Relaxed structures from a DFT study of interstitial H at the 90° Shockley partial in Si (Fd-3m)

They can include metastable forms and reference structures, such as a clean host or a free molecule. Learned potentials proposed many of the starting structures, and made any amorphous part.

The defect in the dipole's cell (HSi576, charge -1), relaxed in r2SCAN:
577
Lattice="18.8433 -18.9121 -0.0004 21.0148 18.9121 -0.0003 0 0 15.3992" pbc="T T T"
Si 16.458 -12.991 0.042
Si 23.085 -12.988 0.043
Si 18.672 -12.202 0.036
Si 25.257 -12.152 0.037
Si 11.929 -9.854 0.03
Si 9.705 -5.79 0.046
Si 30.719 5.787 0.041
Si 32.95 6.658 0.044
Si 26.254 9.056 0.006
Si 21.786 9.852 -0.001
Si 28.494 9.854 0.033
Si 15.174 12.163 0.024
Si 21.755 12.212 0.035
Si 17.346 13.001 0.033
Si 23.97 13.001 0.046
Si 21.009 -16.149 0.095
Si 16.557 -15.35 0.079
Si 7.475 -6.658 0.05
Si 9.695 -3.373 0.067
Si 31.839 -2.939 0.079
Si 5.069 -2.747 0.104
Si 35.362 2.756 0.089
Si 8.646 2.9 0.128
Si 30.733 3.371 0.056
Si 4.341 3.571 0.098
Si 17.253 15.353 0.08
Si 23.873 15.36 0.086
Si 19.428 16.163 0.086
Si 37.967 -0.39 0.159
Si 2.488 0.405 0.18
Si 35.717 0.402 0.208
Si 4.742 -0.39 0.253
Si 31.493 -0.644 0.365
Si 9.089 0.621 0.53
Si 29.295 -0.686 1.236
Si 11.357 0.63 1.426
Si 15.738 -0.398 1.696
Si 24.66 0.411 1.717
Si 26.456 -3.556 1.816
Si 13.147 -3.476 1.825
Si 19.9 -3.541 1.835
Si 28.68 -2.875 1.796
Si 15.447 -2.744 1.822
Si 22.136 -2.732 1.828
Si 22.401 -0.38 1.775
Si 17.999 0.393 1.764
Si 18.282 2.743 1.822
Si 24.961 2.753 1.841
Si 11.774 2.912 1.785
Si 20.517 3.55 1.839
Si 27.264 3.473 1.848
Si 13.988 3.597 1.805
Si 14.052 5.936 1.844
Si 15.293 -9.844 1.927
Si 21.95 -9.839 1.919
Si 28.521 -9.791 1.868
Si 17.524 -9.057 1.917
Si 24.146 -9.027 1.91
Si 30.74 -6.781 1.862
Si 17.559 -6.694 1.877
Si 24.173 -6.68 1.873
Si 13.083 -5.858 1.879
Si 19.791 -5.9 1.871
Si 26.379 -5.9 1.854
Si 20.629 5.909 1.873
Si 27.334 5.856 1.893
Si 16.259 6.702 1.867
Si 22.862 6.702 1.884
Si 9.686 6.804 1.862
Si 16.283 9.045 1.904
Si 22.897 9.065 1.92
Si 11.905 9.815 1.866
Si 18.478 9.854 1.916
Si 25.129 9.85 1.932
Si 17.696 -16.142 2.012
Si 19.893 -15.348 2.011
Si 13.089 -13.028 1.974
Si 19.789 -12.992 1.967
Si 15.315 -12.215 1.961
Si 21.986 -12.194 1.961
Si 10.812 -9.031 1.956
Si 10.826 -6.625 1.959
Si 32.925 -5.99 1.957
Si 6.319 -5.886 1.98
Si 32.88 -3.666 2.019
Si 6.246 -3.513 2.017
Si 35.002 -2.756 2.013
Si 8.467 -2.648 2.028
Si 31.95 2.64 2.01
Si 5.439 2.771 2.034
Si 34.173 3.51 2.002
Si 7.567 3.664 2.04
Si 7.508 5.996 1.968
Si 29.594 6.619 1.957
Si 29.608 9.026 1.958
Si 18.443 12.208 1.954
Si 25.106 12.221 1.966
Si 20.641 13.004 1.964
Si 20.539 15.36 2.006
Si 22.735 16.154 2.017
Si 1.418 -0.397 2.097
Si 39.027 0.411 2.086
Si 34.651 -0.404 2.151
Si 5.808 0.423 2.204
Si 32.366 0.299 2.295
Si 8.087 -0.31 2.389
H 28.771 0.199 2.503
Si 12.371 -0.304 3.421
Si 14.663 0.405 3.595
Si 29.663 -3.732 3.75
Si 25.418 -2.749 3.742
Si 12.024 -2.647 3.741
Si 19.072 -0.402 3.696
Si 25.615 -0.395 3.677
Si 21.323 0.409 3.708
Si 14.995 2.749 3.722
Si 17.217 3.538 3.749
Si 10.773 3.761 3.736
Si 18.637 -9.844 3.846
Si 25.227 -9.819 3.839
Si 14.165 -9.054 3.847
Si 20.851 -9.049 3.839
Si 27.423 -9.04 3.794
Si 14.196 -6.672 3.808
Si 20.882 -6.691 3.801
Si 27.427 -6.719 3.78
Si 29.645 -6.04 3.776
Si 16.45 -5.906 3.797
Si 23.095 -5.885 3.793
Si 16.549 -3.542 3.753
Si 23.195 -3.531 3.759
Si 18.81 -2.753 3.756
Si 27.771 0.452 3.844
Si 28.337 2.734 3.829
Si 21.602 2.76 3.762
Si 23.861 3.551 3.771
Si 17.323 5.894 3.788
Si 23.967 5.913 3.807
Si 10.779 6.066 3.775
Si 12.999 6.742 3.774
Si 19.537 6.699 3.801
Si 26.222 6.681 3.821
Si 13.003 9.062 3.792
Si 19.571 9.058 3.836
Si 15.202 9.831 3.835
Si 21.786 9.853 3.848
Si 21.008 -16.15 3.945
Si 16.552 -15.351 3.929
Si 16.455 -12.992 3.891
Si 23.084 -12.989 3.892
Si 18.67 -12.203 3.885
Si 25.256 -12.153 3.887
Si 11.926 -9.858 3.88
Si 7.475 -6.657 3.899
Si 9.706 -5.789 3.895
Si 9.696 -3.373 3.916
Si 31.794 -2.88 3.943
Si 35.357 2.754 3.939
Si 30.713 3.36 3.911
Si 4.341 3.57 3.947
Si 30.709 5.782 3.893
Si 32.942 6.652 3.894
Si 26.253 9.06 3.853
Si 28.494 9.855 3.882
Si 15.172 12.164 3.879
Si 21.754 12.213 3.885
Si 17.344 13.002 3.884
Si 23.97 13.001 3.896
Si 17.248 15.355 3.931
Si 23.873 15.36 3.936
Si 19.424 16.162 3.937
Si 5.069 -2.747 3.954
Si 37.956 -0.391 4.013
Si 2.486 0.404 4.032
Si 8.647 2.9 3.977
Si 4.742 -0.391 4.104
Si 35.702 0.4 4.064
Si 31.304 -0.602 4.251
Si 9.091 0.621 4.379
Si 11.358 0.629 5.276
Si 29.087 -0.598 5.38
Si 15.737 -0.396 5.546
Si 28.645 -2.886 5.648
Si 17.997 0.394 5.614
Si 24.594 0.418 5.617
Si 11.775 2.911 5.635
Si 28.521 -9.792 5.716
Si 30.738 -6.781 5.709
Si 17.556 -6.696 5.727
Si 24.164 -6.689 5.723
Si 13.084 -5.856 5.728
Si 19.787 -5.903 5.722
Si 26.37 -5.917 5.703
Si 26.433 -3.579 5.675
Si 13.148 -3.475 5.674
Si 19.894 -3.545 5.686
Si 15.448 -2.743 5.672
Si 22.126 -2.736 5.683
Si 22.354 -0.383 5.653
Si 18.28 2.742 5.672
Si 24.954 2.762 5.698
Si 20.515 3.55 5.689
Si 27.237 3.545 5.739
Si 13.989 3.596 5.655
Si 14.053 5.935 5.694
Si 20.628 5.909 5.723
Si 16.259 6.701 5.717
Si 22.86 6.703 5.735
Si 9.686 6.804 5.711
Si 11.905 9.814 5.715
Si 13.087 -13.027 5.823
Si 19.786 -12.994 5.816
Si 15.314 -12.215 5.81
Si 21.983 -12.197 5.811
Si 15.291 -9.844 5.776
Si 21.947 -9.842 5.769
Si 17.522 -9.059 5.766
Si 10.814 -9.027 5.806
Si 24.142 -9.033 5.76
Si 10.827 -6.622 5.808
Si 32.918 -5.976 5.803
Si 6.32 -5.887 5.83
Si 27.321 5.908 5.766
Si 7.508 5.996 5.817
Si 29.594 6.629 5.81
Si 16.283 9.044 5.754
Si 29.611 9.033 5.808
Si 22.897 9.066 5.769
Si 18.478 9.854 5.765
Si 25.129 9.851 5.783
Si 18.443 12.209 5.804
Si 25.107 12.221 5.815
Si 20.641 13.004 5.814
Si 17.694 -16.143 5.861
Si 19.891 -15.35 5.861
Si 32.861 -3.644 5.863
Si 6.248 -3.514 5.866
Si 34.991 -2.756 5.862
Si 8.468 -2.649 5.877
Si 1.415 -0.398 5.949
Si 39.02 0.409 5.937
Si 31.949 2.644 5.861
Si 5.44 2.771 5.883
Si 34.171 3.512 5.851
Si 7.567 3.664 5.889
Si 20.538 15.36 5.856
Si 22.735 16.154 5.867
Si 34.616 -0.409 5.998
Si 32.321 0.295 6.137
Si 5.811 0.424 6.052
Si 8.089 -0.31 6.237
Si 12.371 -0.305 7.272
Si 28.016 0.333 7.307
Si 14.664 0.404 7.447
Si 25.725 -0.385 7.485
Si 27.422 -9.045 7.645
Si 27.425 -6.725 7.63
Si 29.644 -6.048 7.625
Si 16.45 -5.904 7.647
Si 23.096 -5.885 7.644
Si 29.649 -3.744 7.588
Si 16.548 -3.541 7.605
Si 23.199 -3.529 7.609
Si 18.808 -2.752 7.608
Si 25.417 -2.731 7.589
Si 12.025 -2.647 7.591
Si 19.055 -0.398 7.557
Si 21.295 0.414 7.576
Si 14.995 2.747 7.573
Si 28.387 2.67 7.615
Si 21.593 2.763 7.617
Si 17.217 3.535 7.6
Si 23.853 3.556 7.624
Si 10.773 3.761 7.585
Si 17.324 5.891 7.637
Si 10.779 6.066 7.624
Si 12.999 6.742 7.623
Si 13.002 9.062 7.641
Si 16.454 -12.992 7.74
Si 23.084 -12.99 7.742
Si 18.669 -12.204 7.735
Si 25.256 -12.154 7.736
Si 11.928 -9.853 7.729
Si 18.637 -9.844 7.696
Si 25.226 -9.821 7.689
Si 14.167 -9.051 7.697
Si 20.851 -9.049 7.689
Si 14.196 -6.67 7.658
Si 20.883 -6.691 7.651
Si 9.706 -5.788 7.745
Si 30.716 5.79 7.743
Si 23.961 5.919 7.661
Si 19.537 6.698 7.651
Si 26.209 6.703 7.688
Si 32.947 6.66 7.744
Si 19.572 9.057 7.685
Si 26.248 9.075 7.713
Si 15.2 9.835 7.681
Si 21.786 9.852 7.698
Si 28.494 9.858 7.733
Si 15.17 12.169 7.721
Si 21.756 12.212 7.733
Si 17.343 13.003 7.732
Si 23.971 13.001 7.745
Si 21.009 -16.151 7.793
Si 16.552 -15.352 7.778
Si 7.476 -6.656 7.75
Si 9.697 -3.372 7.766
Si 31.776 -2.879 7.797
Si 5.072 -2.747 7.803
Si 35.355 2.753 7.787
Si 8.647 2.9 7.827
Si 30.723 3.375 7.756
Si 4.341 3.57 7.797
Si 17.245 15.356 7.779
Si 23.876 15.36 7.784
Si 19.422 16.163 7.786
Si 37.943 -0.392 7.863
Si 2.491 0.405 7.877
Si 35.68 0.396 7.91
Si 4.745 -0.391 7.951
Si 31.305 -0.596 8.139
Si 9.091 0.621 8.229
Si 29.055 -0.592 9.148
Si 11.357 0.63 9.125
Si 15.732 -0.398 9.402
Si 24.653 0.407 9.431
Si 26.437 -3.576 9.516
Si 13.147 -3.476 9.526
Si 19.899 -3.541 9.536
Si 28.65 -2.881 9.487
Si 15.446 -2.744 9.524
Si 22.133 -2.732 9.531
Si 22.396 -0.381 9.481
Si 17.989 0.394 9.474
Si 18.278 2.743 9.526
Si 24.962 2.751 9.539
Si 11.774 2.912 9.485
Si 27.265 3.485 9.548
Si 13.988 3.596 9.505
Si 20.512 3.552 9.544
Si 14.052 5.934 9.543
Si 15.293 -9.841 9.626
Si 21.948 -9.842 9.618
Si 28.521 -9.794 9.567
Si 17.525 -9.056 9.617
Si 24.143 -9.033 9.609
Si 30.739 -6.784 9.558
Si 17.558 -6.693 9.577
Si 24.166 -6.689 9.572
Si 32.92 -5.979 9.65
Si 13.083 -5.857 9.579
Si 19.791 -5.9 9.572
Si 26.371 -5.915 9.551
Si 20.625 5.911 9.576
Si 27.332 5.866 9.593
Si 16.259 6.699 9.564
Si 22.858 6.705 9.589
Si 9.686 6.802 9.561
Si 16.284 9.042 9.598
Si 22.896 9.067 9.622
Si 11.906 9.812 9.565
Si 18.479 9.853 9.613
Si 25.126 9.859 9.64
Si 18.445 12.207 9.65
Si 17.697 -16.142 9.709
Si 19.893 -15.349 9.71
Si 13.09 -13.022 9.673
Si 19.788 -12.993 9.665
Si 15.317 -12.213 9.66
Si 21.985 -12.196 9.66
Si 10.813 -9.029 9.656
Si 10.826 -6.624 9.659
Si 6.32 -5.885 9.68
Si 32.86 -3.647 9.708
Si 6.248 -3.513 9.716
Si 34.991 -2.758 9.712
Si 8.468 -2.648 9.727
Si 31.955 2.652 9.711
Si 5.44 2.771 9.732
Si 34.178 3.517 9.702
Si 7.567 3.664 9.739
Si 7.508 5.996 9.668
Si 29.594 6.625 9.658
Si 29.608 9.03 9.658
Si 25.105 12.227 9.669
Si 20.642 13.004 9.662
Si 20.542 15.359 9.701
Si 22.738 16.153 9.714
Si 1.421 -0.398 9.791
Si 39.031 0.411 9.775
Si 34.62 -0.41 9.862
Si 5.81 0.424 9.902
Si 32.329 0.305 10.013
Si 8.089 -0.31 10.088
Si 12.367 -0.304 11.123
Si 28.033 0.313 11.145
Si 25.743 -0.386 11.33
Si 14.658 0.405 11.299
Si 29.654 -3.739 11.434
Si 25.429 -2.732 11.436
Si 12.023 -2.647 11.442
Si 19.075 -0.4 11.402
Si 21.33 0.409 11.413
Si 14.992 2.749 11.424
Si 10.772 3.76 11.436
Si 18.64 -9.841 11.546
Si 25.227 -9.82 11.539
Si 14.168 -9.051 11.547
Si 20.854 -9.046 11.539
Si 27.424 -9.043 11.494
Si 14.197 -6.67 11.508
Si 20.886 -6.688 11.501
Si 27.427 -6.722 11.478
Si 29.647 -6.044 11.472
Si 16.451 -5.904 11.498
Si 23.1 -5.881 11.493
Si 16.55 -3.541 11.455
Si 23.206 -3.524 11.457
Si 18.811 -2.752 11.458
Si 28.392 2.653 11.462
Si 21.604 2.76 11.463
Si 17.214 3.538 11.451
Si 23.866 3.548 11.47
Si 17.321 5.895 11.488
Si 23.968 5.911 11.507
Si 10.779 6.066 11.475
Si 12.998 6.741 11.473
Si 19.535 6.701 11.503
Si 26.223 6.678 11.522
Si 13.003 9.061 11.49
Si 19.57 9.059 11.536
Si 15.204 9.826 11.526
Si 21.785 9.854 11.549
Si 21.01 -16.15 11.643
Si 16.559 -15.348 11.628
Si 16.459 -12.989 11.59
Si 23.084 -12.989 11.592
Si 18.673 -12.201 11.585
Si 25.256 -12.154 11.586
Si 11.929 -9.853 11.579
Si 7.475 -6.657 11.6
Si 9.705 -5.789 11.596
Si 9.695 -3.373 11.617
Si 35.364 2.759 11.636
Si 30.729 3.374 11.605
Si 4.342 3.57 11.646
Si 30.717 5.791 11.592
Si 32.948 6.66 11.594
Si 26.254 9.059 11.555
Si 28.494 9.856 11.583
Si 15.178 12.157 11.562
Si 21.755 12.213 11.584
Si 17.348 12.999 11.579
Si 23.969 13.003 11.598
Si 17.256 15.351 11.622
Si 23.874 15.362 11.636
Si 19.431 16.161 11.631
Si 31.79 -2.892 11.651
Si 5.071 -2.747 11.653
Si 37.972 -0.391 11.702
Si 2.489 0.405 11.726
Si 35.725 0.406 11.745
Si 8.646 2.9 11.677
Si 4.744 -0.39 11.801
Si 31.34 -0.61 12.014
Si 9.089 0.621 12.08
Si 29.078 -0.603 12.986
Si 11.355 0.63 12.977
Si 15.737 -0.396 13.247
Si 28.665 -2.887 13.342
Si 22.414 -0.383 13.332
Si 17.997 0.395 13.315
Si 24.681 0.406 13.285
Si 11.773 2.911 13.336
Si 28.521 -9.791 13.417
Si 30.742 -6.783 13.406
Si 17.56 -6.692 13.427
Si 24.169 -6.685 13.422
Si 13.084 -5.856 13.429
Si 19.793 -5.9 13.422
Si 26.376 -5.913 13.401
Si 26.448 -3.574 13.366
Si 13.147 -3.475 13.375
Si 19.903 -3.541 13.386
Si 15.447 -2.743 13.373
Si 22.139 -2.732 13.38
Si 18.28 2.743 13.372
Si 24.974 2.752 13.388
Si 27.274 3.483 13.398
Si 13.987 3.597 13.356
Si 20.517 3.55 13.389
Si 14.051 5.936 13.395
Si 20.628 5.91 13.423
Si 27.337 5.862 13.442
Si 16.258 6.702 13.417
Si 22.861 6.702 13.434
Si 9.686 6.804 13.411
Si 11.906 9.813 13.413
Si 13.095 -13.018 13.523
Si 19.789 -12.992 13.516
Si 15.321 -12.21 13.51
Si 21.986 -12.195 13.511
Si 15.295 -9.84 13.476
Si 21.95 -9.84 13.468
Si 17.526 -9.055 13.466
Si 10.814 -9.029 13.506
Si 24.145 -9.03 13.46
Si 10.827 -6.623 13.508
Si 32.931 -6.002 13.491
Si 6.319 -5.887 13.53
Si 32.893 -3.681 13.542
Si 7.508 5.996 13.518
Si 29.597 6.625 13.508
Si 16.282 9.045 13.452
Si 29.61 9.03 13.507
Si 22.897 9.065 13.469
Si 25.129 9.848 13.484
Si 18.478 9.854 13.465
Si 18.444 12.208 13.503
Si 25.106 12.219 13.517
Si 20.641 13.005 13.514
Si 17.698 -16.141 13.56
Si 19.894 -15.348 13.56
Si 6.247 -3.514 13.567
Si 35.01 -2.763 13.554
Si 8.467 -2.649 13.577
Si 1.421 -0.396 13.644
Si 39.032 0.412 13.63
Si 31.97 2.658 13.557
Si 5.439 2.771 13.583
Si 34.187 3.523 13.552
Si 7.567 3.665 13.589
Si 20.54 15.36 13.553
Si 22.736 16.155 13.566
Si 34.682 -0.409 13.685
Si 32.426 0.325 13.819
Si 5.808 0.424 13.752
Si 8.086 -0.31 13.938
Si 12.37 -0.305 14.971
Si 28.067 0.322 14.965
Si 14.662 0.405 15.146
Si 19.074 -0.4 15.245
Si 25.774 -0.392 15.187
Si 27.425 -9.038 15.346
Si 27.431 -6.716 15.331
Si 29.653 -6.044 15.322
Si 16.451 -5.904 15.347
Si 23.102 -5.88 15.343
Si 29.678 -3.736 15.287
Si 16.551 -3.541 15.303
Si 23.21 -3.523 15.308
Si 18.812 -2.752 15.305
Si 25.434 -2.731 15.284
Si 12.024 -2.648 15.291
Si 21.326 0.41 15.254
Si 14.994 2.748 15.272
Si 28.404 2.658 15.317
Si 21.604 2.76 15.31
Si 17.216 3.538 15.3
Si 23.866 3.549 15.315
Si 10.771 3.761 15.286
Si 17.323 5.895 15.337
Si 10.779 6.066 15.324
Si 12.998 6.744 15.323
Si 13.002 9.064 15.342
Si 18.64 -9.842 15.396
Si 25.229 -9.817 15.389
Si 14.168 -9.052 15.397
Si 20.855 -9.046 15.389
Si 14.197 -6.67 15.358
Si 20.888 -6.687 15.351
Si 23.968 5.912 15.355
Si 19.537 6.699 15.351
Si 26.224 6.675 15.371
Si 19.571 9.058 15.386
Si 15.202 9.831 15.381
